[GGA-PBEsol] monoclinic Na2H6N4C4O5F [Cm], middle one of the dopant pairs (remark: doubtful: the reference from which the result counts may be unsound): pair binding energy (negative = bound) = -0.754 eV
[HSE06 hybrid DFT] trigonal Sc3Rh2PdGa3 [P31m], neutral Sc-on-Rh antisite, 27-atom supercell: density of states within about 0.4 eV of the Fermi energy = 0.480 states/eV per atom